Calculated properties

Ti7Co3Zn2C7 (space group P4/mmm) by DFT-PBEsol (remark: the magnetic order is undecided) -> maximum local magnetic moment 1.02 Bohr magnetons, saturation magnetic polarisation Js 0.00 T, unsigned degree of spin polarisation at EF 0.00 %, energetic preference for ferromagnetism over the lowest-lying alternative ordering -4 meV per magnetic atom
SrV2O5 (space group C2/c) by r2SCAN+U -> bulk modulus B0 105 GPa
NaIn4PbSb3 (space group P-43m) by r2SCAN+rVV10 -> E_form -0.1 eV per atom
Cd2Sc2O5 (space group P-3) by DFT-r2SCAN -> ρ 5.85 g cm⁻³, formation energy ΔEcp relative to the most competing phases 95 meV/atom, cohesive energy of the solid 5.32 eV per atom
Cr6Ru (space group P21/m) by DFT-r2SCAN -> maximum local magnetic moment 2.59 Bohr magnetons, energetic preference for ferromagnetism over the lowest-lying alternative ordering -298 meV per magnetic atom
Li2Tc4O9(112) surface (space group C2/c) by DFT-r2SCAN -> ionization potential (IP) 5.1 eV
α-lithium aluminum hydride by the RPA on two polymorphs (on r2SCAN's orbitals) -> RPA energy relative to the other polymorph 11 meV/atom
RbNdTa2O6 (space group Pmma) by DFT-r2SCAN -> atomic volume 13 Å^3/atom
Au2TiSi (space group Cmcm) by DFT-r2SCAN -> computed VBM–CBM gap 0.0 eV
BiRuO3(OH)2 (space group Cc) by DFT-r2SCAN -> energetic preference for ferromagnetism over the lowest-lying alternative ordering -145 meV per magnetic atom
SrMgFe2 (space group I4/mmm) by DFT-r2SCAN -> maximum local magnetic moment 2.87 Bohr magnetons, saturation magnetic polarisation Js 0.00 T, unsigned degree of spin polarisation at EF 0.00 %, energetic preference for ferromagnetism over the lowest-lying alternative ordering -9 meV per magnetic atom
NaRuO3 (space group R-3c) by DFT-r2SCAN -> magnetization M 0.0 Bohr magnetons per atom
CrNb5O6 (space group I4/mmm) by DFT-r2SCAN -> atomic volume 12 Å^3/atom
ZrMo2O5 (space group P-1) by DFT-r2SCAN -> atomic volume 12 Å^3/atom
BiPuO4 (space group R-3m) by DFT-HSE06 -> computed minimum direct band gap 2.03 eV, ρ 10.85 g cm⁻³, formation energy ΔEcp relative to the most competing phases 80 meV/atom
BaCuFeO3 (space group Cmce) by r2SCAN+U -> maximum local magnetic moment 3.67 Bohr magnetons, saturation magnetic polarisation Js 0.00 T, energetic preference for ferromagnetism over the lowest-lying alternative ordering -118 meV per magnetic atom
Fe3Ni (space group P6_3/mmc) by DFT-PBEsol -> magnetization M 0.0 Bohr magnetons per atom
Ti2MnNiSi2 (space group Pmn21), (010) surface by r2SCAN+rVV10 -> specific surface energy 2.8 J/m²
HfNb2O5 (space group P-1) by DFT-r2SCAN -> E_form -3.0 eV per atom
InHf3N5 (space group C2/m) by DFT-r2SCAN -> magnetization M 0.0 Bohr magnetons per atom
ScNiZn3Bi4 (space group P1) by r2SCAN+rVV10 -> atomic volume 24 Å^3/atom
ordered Sr0.5Ca0.5HfO3 (space group Pmn2_1) by DFT-r2SCAN -> atomic volume 13 Å^3/atom
Al3MoSi2O10 (space group Pm) by DFT-r2SCAN -> computed VBM–CBM gap 2.1 eV
Mn3SiBi2 (space group P-1) by r2SCAN+rVV10 -> E_form -0.1 eV per atom